Simulation summary

## gas-phase reaction BMe3 + H2S → BMe2(SH) + CH4
transition-state theory on r²SCAN-D4//PBE0-D3(BJ) results
remark: not checked against measurements; the barrier from the reactants' complex may be much higher
log10(k′/s⁻¹), with k′ the pseudo-first-order rate constant at 100 Pa co-reactant and 200 °C: -6.4
log10(k′/s⁻¹), with k′ the pseudo-first-order rate constant at 100 Pa co-reactant and 300 °C: -4.9
log10(k′/s⁻¹), with k′ the pseudo-first-order rate constant at 100 Pa co-reactant and 400 °C: -3.8

## low-density non-crystalline InGaZnO$_4$ (mass density 5.24 g/cm³), O atom (bonded to 2 Ga and 2 Zn at 1.89 to 2.10 Å), sample 2, generated by quenching, no defect introduced
LAK on r²SCAN geometries results
remark: such values missed their lab check; a learned potential made the glass
nuclear quadrupole coupling constant C_Q of ¹⁷O: -2.86 MHz

## (benzene)(1,3-cyclohexadiene)ruthenium adsorbed on bare Co(0001), adsorbed without dissociation, 1.19/nm²
r²SCAN+rVV10 results
remark: partly dissociated, with a bond stretched by over 18%
Bader charge on the adsorbate (net, positive for electron loss): -0.58 e
change in work function on adsorption (ΔΦ): -1.76 eV
absolute Hirshfeld spin moment of the adsorbate: 0.08 μB

## a free-standing (-201) film of 2 cation layers cut from β (C2/m) Ga2O3, indexed on a 12.2 × 3.0 × 5.8 Å cell, bare
r²SCAN+rVV10 results
remark: not checked against measurements; the film left that phase as it relaxed, and what it became depends on the search
surface excess energy per unit area relative to the parent crystal, averaged over both sides: 1.059 J/m²
energy relative to the bulk β (C2/m) phase: 741.4 meV per cation
absolute electrostatic potential energy difference between the vacuum regions on either side of the slab: 1.27 eV

## amorphous In-Ga mixed oxide with a molar In-to-Ga ratio of 1:1, In atom (bonded to 6 O; 2.46 Å from the defect) at an O vacancy (charge 0; the missing O was bonded to 1 In and 2 Ga; nearest metals Ga at 1.7 Å, Ga at 1.7 Å, In at 2.5 Å, In at 2.9 Å and Ga at 3.2 Å)
LAK on r²SCAN geometries results
remark: such values missed their lab check, which had only other elements; a learned potential made the glass
¹¹⁵In NQCC (C_Q): -306 MHz

## aqueous silicon–hydrogen bond oxidation in the Si(SiH$_3$)(SnH$_3$)(OH)–H cluster model of SiGeSn with H$_2$O$_2$ as the oxidant, 3 additional explicit water molecules, 1 M etchant, single-step oxidation
LC-ωPBE-D3(BJ)/SMD//B3LYP-D4 results
remark: this method missed its lab check; B3LYP-D4 and ωB97M-V disagree, so the saddle may be misplaced; a lower path may exist
largest free energy barrier at 25 °C measured from the reactants or any preceding minimum: 184.4 kJ/mol
log₁₀(k$_{TST}$/s⁻¹) per bond (25 °C, [etchant] = 1 M): -19.5

## gas-phase dissociative ionization e⁻ + CoCp(C2H4) → CoCp + C2H4⁺ + 2 e⁻
ωB97M-V//ωB97X-D3(BJ) results
remark: not checked against measurements
reaction threshold energy from thermochemistry at 0 K: 11.93 eV

## antiparallel bilayer of CdI2-type ZnCl2 on H-MoTe2 in AbA AcB stacking, registry given bottom first, anions in caps, strained to a shared lattice constant a
r²SCAN+rVV10 results
remark: not checked against measurements
energy difference ΔE with respect to the AbA BaC stacking order: 55.50 meV per unit cell
vertical separation between the closest atomic planes of neighboring layers: 3.971 Å
change in electrostatic potential from the bottom vacuum to the top vacuum: 71.2 mV